InSn (Pm-3m) was studied in SevenNet-0 (machine-learned potential), where its atomic volume equals 27 A^3/atom. A free-standing 2D crystal of Cs<sub>2</sub>O was studied in PBEsol, where its calculated min. direct gap equals 1.354 eV.